compound & space group & system & functional & result \\
\hline
cubic Co2NiAl & Fm-3m, No. 225 & - & r²SCAN & average DOS within approximately ±0.4 eV of the Fermi level 0.649 states/eV per atom; near-EF spin polarization -42.12 %; maximum local spin moment 1.325 μB \\
hexagonal LaCo & P6_3/mmc, No. 194 & - & MVS & average DOS within approximately ±0.4 eV of the Fermi level 0.702 states/eV per atom; near-EF spin polarization -2.93 %; maximum local spin moment 1.037 μB \\
hexagonal Cu6InSn & P-6m2, No. 187 & SL with (m, n) = (1, 1) & PBEsol & average DOS within approximately ±0.4 eV of the Fermi level 0.293 states/eV per atom \\
orthorhombic AgAu & Pbcm, No. 57 & SL with (m, n) = (2, 2) & r²SCAN & average DOS within approximately ±0.4 eV of the Fermi level 0.270 states/eV per atom; polycrystalline Poisson's ratio ν (Hill average) 0.396; vL (polycrystal) 3.341 km s⁻¹; transverse elastic wave velocity in the polycrystal 1.386 km s⁻¹; Debye temperature derived from elastic moduli 180.0 K \\